Computed values

Crystal	System	Theory	Remark	Absolute IR intensity A per cell (E-field perpendicular to the surface) [km/mol]
amorphous SiO₂ surface carrying 4.1 × 10¹⁴ OH/cm²	band of the twist of CH2 bonded to C and N (mixed with the wag of CH2 bonded to C and N; the higher in wavenumber of 2 such; one mode per cell) at the reacting site before the step (O)2Hf(NEtMe)2* + H2O → (O)2Hf(NEtMe)(OH)* + HNEtMe (earlier: Hf(NEtMe)4 binds at O-H and loses NEtMe as HNEtMe, then the grafted group loses NEtMe as HNEtMe to another O-H), 1.5 nm² per periodic cell	rev-vdW-DF2	not checked against measurements; one small patch, and a learned potential made the glass	2.9